DFT results

When DyNi4Au [F-43m] is calculated with r2SCAN meta-GGA, the Curie temperature excluding 4f moments is 132 K, the T_MF (4f moments excluded) is 223 K, the Curie-Weiss temperature Θ_CW (4f moments not included) is 223 K and the magnon bandwidth is 523 meV.